Simulation summary

Within a mean-field microkinetic model on rev-vdW-DF2 (worse than guessing on published processes), thermally driven atomic layer deposition of TiSi₂ on TiSi₂(111) (C54 phase, Si termination) with the [Ti(N(CH₃)₂)4] half-cycle followed by the SiH₃CH₃ half-cycle (doses: 10 Pa for 2 s then 100 Pa for 10 s, with 5 s purges) (remark: this model missed its lab check; growth from the precursor alone may be false; the model has no sink for the precursor's carbon, so any that stays limits growth; saturation is unsure, as dense layers rebuild the surface; no growth of TiSi2, with solid C favoured; that may be false, as this functional puts deposition too far uphill) is found to have a net per-cycle Si growth at 100 °C of 0.00 atoms/nm², a net per-cycle Ti growth at 100 °C of 0.00 atoms/nm², a net per-cycle Si growth at 200 °C of 0.00 atoms/nm² and a net per-cycle Ti growth at 200 °C of 0.00 atoms/nm².
Within a mean-field microkinetic model on rev-vdW-DF2 (worse than guessing on published processes), thermal ALD of WSi2 on Si-terminated tetragonal WSi2(112) from WBr5, then SiH3N(CH3)2 (doses: 10 Pa for 2 s then 100 Pa for 10 s, with 5 s purges) (remark: this model missed its lab check; growth from the precursor alone may be false; some by-products' volatility is assumed; saturation is unsure, as dense layers rebuild the surface; by-products leave only because the model's crowding weakens their binding; self-limited growth; the amount may depend on the film's assumed reach) is found to have a net per-cycle Si growth at 300 °C of 14 atoms/nm² and a net per-cycle W growth at 300 °C of 6.8 atoms/nm².
thermal atomic layer deposition of TaSi₂ from Ta(CH₃O)₅, followed by SiH₄ and then H₂, on the Si-terminated TaSi₂(101̄2) surface (doses: 10 Pa for 2 s then 100 Pa for 10 s then 100 Pa for 10 s, with 5 s purges) was studied in a mean-field microkinetic model on r²SCAN+rVV10//rev-vdW-DF2 (worse than guessing on published processes) (remark: this model missed its lab check; growth from the precursor alone may be false; the model has no sink for the precursor's carbon, so any that stays limits growth; saturation is unsure, as dense layers rebuild the surface; no growth of TaSi2, with solid SiO2 favoured; that may be false, as this functional puts deposition too far uphill; not yet steady), where its net per-cycle Si growth at 400 °C equals 0.019 atoms/nm² and its net per-cycle Ta growth at 400 °C equals 0.0094 atoms/nm².